Simulation summary

Calculations on one H2 molecule in vitreous Sc2O3 (at one cell's bottleneck, in a ring of 3 Sc and 3 O atoms, centred 1.83 Å from the nearest atom of the undisturbed glass, closest contact H to O 1.87 Å) with PBE0-D3(BJ) on r2SCAN+rVV10 geometries (remark: not checked against measurements; a learned potential made the glass; bonds of the glass change; for the intact gas, which may also react with the glass) yield a permeation barrier (highest point on the lowest-barrier path through the glass, relative to the free gas) of 1.92 eV and a migration barrier from the lowest-energy site to the highest saddle point on the most favorable path through the glass of 1.39 eV. Calculations on Na in an interstitial position (Na_i) in CdTe with r2SCAN+rVV10 with HSE06 band edges + a hydrogenic model with r2SCAN's band mass (remark: a lower state may be missing; spin-orbit coupling matters here, and is left out) yield a trap level Et − Ev (0/+1) of 1.56 eV and a trap depth Ec − Et (0/+1) of 0.01 eV. With DFT-r2SCAN, we obtain for Hf0.5Zr0.5O2 + 6.25 at.% Sr + 6.25 at.% W (cation basis), orthorhombic Pbca, antipolar (stress-free, one quasi-random Hf14Zr14Sr2W2O64 cell) (remark: not checked against measurements) a shortest pseudocubic lattice parameter of 5.057 Å, an intermediate axis length of the pseudocubic unit cell of 5.112 Å and a longest pseudocubic lattice parameter of 5.257 Å. Calculations on Se-substituted R3m InGaZnO4 (O-site fraction 1.56%, dopant density 7.7×10²⁰ cm⁻³) (crystal with Ga and Zn in separate layers, periodic array of neutral dopants, site beside 1 Ga and 3 Zn, at the undoped r2SCAN lattice, site symmetry 3m, no spin-orbit coupling) with DFT-r2SCAN (remark: not checked against measurements; another form is close in energy, and other methods may prefer it; the valence band edge is ill-defined) yield a calculated mean energy of the in-gap dopant band (VBM = 0) of 0.33 eV, a calculated low-energy edge of the impurity band in the forbidden gap, measured from the VB top of 0.18 eV, a calculated upper edge of the dopant-induced band in the gap with respect to the valence-band maximum of 0.44 eV, an in-gap impurity band (IB) occupancy of 100 %, a Se-projected weight of the in-gap impurity band of 32 % and a proportion of the impurity-induced gap states on the selenium atom's nearest neighbours of 17 %. With DFT-r2SCAN, we obtain for S on C's site at the Si core of the 90° Shockley partial in SiC in F-43m (Burgers vector 1/6⟨112⟩, line along ⟨110⟩, glide plane (111), core structure: glide set, with the double-period reconstruction, one defect per 12.3 Å of line) a nearest-neighbour distance of S in the bulk, charge state +2 of 2.18 Å and a net charge on the sulfur atom from Löwdin population analysis, for the bulk defect with total charge +2 of 0.02 e. With r2SCAN+rVV10 on r2SCAN geometries, we obtain for the recoil ejection of AlCl3 from the surface of reconstructed a-Al2O3 surface with OH, further modified with 5.4 HCl per nm² (kick along the outward normal to the group AlCl3 as a whole, which has 1 Al-O bond to the surface and whose Al lies 1.57 Å below the highest atom, 1.11 nm² cell at 0 K) (remark: not checked against measurements; a learned potential made the glass) a rigid separation energy of neutral AlCl3 from the surface (no atoms relaxed) of 4.88 eV. With DD-PBE0 on HSE06 geometries, we obtain for the Ga-Ga pair (GaZr–GaZr) in monoclinic ZrO2 (charge -1, spin 1/2, about C1 symmetry, nucleus: O with 1 Ga at 1.91 Å and 2 Zr at 2.17 to 2.22 Å, 2.5 Å from the atom with the most spin) (remark: this charge is never the stable one) a ¹⁷O A_iso of -25.1 MHz, an anisotropic ¹⁷O hyperfine coupling constant b (A∥ = a + 2b) of -21.7 MHz, a ¹⁷O NQCC of -3.93 MHz and a net unpaired spin inside the atomic Voronoi polyhedron of 0.126 electrons. Calculations on B_Si substitution at the coincidence-site-lattice interface between tetragonal MoSi2(110) and bcc Ta(110) (substituting for Si 0.2 Å from the interface plane, one solute atom per 1.06 nm², matched at 3:7 surface cells, rotated by 24.7°, Ta strained by 1.4% and -3.1%) with DFT-r2SCAN (remark: not checked against measurements; an idealized interface, with no sites tried inside the Ta; the solute relaxes over 1 Å off that site) yield an E_seg vs. substitutional solute in bulk MoSi2 (E_seg < 0: segregation favored) of -0.22 eV.